tantalum arsenide (TaAs) [I4_1md], Ca(Ta), 1 out of 18
functional: PET-OMat-S (machine-learned potential)
energy of substitution: 0.60 eV

Al1 Rh1 U1 [P-62m], Ag(Rh) (next to 6 Al and 3 U), 1 out of 9
functional: DFT-PBEsol
energy of substitution: 2.17 eV

Al2 In2 P1 Sb3 [Pm], Sn(Sb) (site 1 of 3), 1 out of 12
functional: DFT (r2SCAN)
remark: doubtful
energy of substitution: 0.85 eV

delafossite LaCuO2 [R-3m], W(Cu), 1 out of 8
functional: hybrid DFT (HSE06)
remark: doubtful: it includes the strain energy of another functional's geometry
energy of substitution: 3.66 eV

Co2 Ir1 Sc4 [R-3m], Zn(Co), 1 out of 8
functional: PET-OMat-S (machine-learned potential)
energy of substitution: -0.15 eV

La2InBi5 [Cmmm], Ag substituting for In, 1 in 4
functional: r2SCAN+SOC
remark: doubtful: it includes the strain energy of another functional's geometry
energy of substitution: 0.13 eV

S2 Se2 Ta1 W1 [R3m], Br(Se) (next to 3 W), 1 out of 8
functional: r2SCAN+D3(BJ)
energy of substitution: 0.84 eV

tetragonal strontium hafnate [I4/mcm], Lu(Hf), 1 out of 6
functional: N12
remark: doubtful: it includes the strain energy of another functional's geometry
energy of substitution: 3.42 eV

K2NiF4-type C2S, Pd(Si), 1 out of 5
functional: DFT-PBEsol
energy of substitution: 8.26 eV

Au1 Ti4 Zn1 [P4/mmm], Nb(Ti) (next to 8 Ti and 4 Zn), 1 out of 16
functional: DFT (r2SCAN)
energy of substitution: 0.44 eV

1T'-TaTe2 [C2/m], As substituting for Te (site 2 of 3), 1 in 18
functional: rVV10
remark: doubtful: the cells may differ in a second way, such as a distortion that only some of them made, so their differences needn't come from the stated change
energy of substitution: 0.35 eV

KTlTe5 [Cm], Pb substituting for Tl, 1 in 4
functional: BEEF-vdW
energy of substitution: 0.19 eV

As1 Au2 Ba4 P1 [P2/m], S(P), 1 out of 4
functional: PET-OMat-S (machine-learned potential)
energy of substitution: -2.08 eV

As1 Ca2 N1 Zn1 [P4/mmm], Sb(As), 1 out of 6
functional: DFT-PBEsol
energy of substitution: 0.33 eV

HP-clinoenstatite magnesium metasilicate, Bi(Si), 1 out of 8
functional: SevenNet-l3i5 (machine-learned potential)
energy of substitution: 7.18 eV

Au2 Cu13 [P-1], Ag(Au), 1 out of 4
functional: r2SCAN+SOC
remark: doubtful: it includes the strain energy of another functional's geometry
energy of substitution: 0.50 eV

chalcopyrite CuBSe2, In(Cu), 1 out of 10
functional: AM05
remark: doubtful: it includes the strain energy of another functional's geometry
energy of substitution: 2.53 eV

copper germanium telluride (Cu2GeTe3) [Cm], Pt(Cu), 1 out of 10
functional: DFT-PBEsol
energy of substitution: 0.26 eV

B1 Co1 La1 Rh2 [P2/m], Fe(Co), 1 out of 6
functional: hybrid DFT (HSE06)
remark: doubtful: the cells may differ in a second way, such as a distortion that only some of them made, so their differences needn't come from the stated change
energy of substitution: 0.03 eV

Al1 La1 [Cmcm], Sn(Al) (10-fold site), 1 out of 16
functional: DFT (r2SCAN)
energy of substitution: -0.55 eV

PdNiZn5 [P4/mmm], Pt substituting for Ni, 1 in 4
functional: hybrid DFT (HSE06)
remark: doubtful
energy of substitution: -1.10 eV

tantalum diselenide (TaSe2) [P-6m2], Sn(Se) (site 1 of 4), 1 out of 32
functional: DFT (r2SCAN)
remark: doubtful: it includes the strain energy of another functional's geometry
energy of substitution: 2.18 eV

Ag2 Ba1 In2 Mg1 [C2/m], Sr(Ba), 1 out of 4
functional: SOGGA
remark: doubtful: it includes the strain energy of another functional's geometry
energy of substitution: 0.07 eV

ordered Cd0.4Zn0.6Se [I-4m2], Au(Zn) (site 1 of 2), 1 out of 9
functional: DFT-PBEsol
remark: doubtful: it relaxed to a cell whose proportions differ from the given one's by over 8%
energy of substitution: 2.18 eV

B2 S4 Sr1 [Cc], Cl(S) (site 2 of 4), 1 out of 24
functional: PET-OMat-S (machine-learned potential)
energy of substitution: 0.44 eV

Mg1 S2 Te2 Zn3 [Pm], Se(S) (next to 1 Mg and 3 Zn), 1 out of 8
functional: DFT-PBEsol
energy of substitution: 0.25 eV

Ba1 O6 Pb1 Sn2 [Pmm2], La(Ba), 1 out of 4
functional: r2SCAN+rVV10
energy of substitution: -0.63 eV

Be1 Cl3 Rb1 [C2/m], Br(Cl) (4-fold site), 1 out of 18
functional: DFT-PBEsol
energy of substitution: 0.45 eV

Ir1 Pt3 [Pm-3m], Ni(Ir), 1 out of 8
functional: DFT (LDA)
remark: doubtful: it includes the strain energy of another functional's geometry
energy of substitution: -0.41 eV

MgTl2SiSe4 [I-42m], As substituting for Se, 1 in 16
functional: DFT (r2SCAN)
energy of substitution: 2.23 eV

Al1 Te2 Zr6 [P31m], Br(Te), 1 out of 6
functional: hybrid DFT (HSE06)
energy of substitution: 2.13 eV

Al1 K3 O3 [C2/m], Ge(Al), 1 out of 4
functional: DFT-PBEsol
energy of substitution: 4.01 eV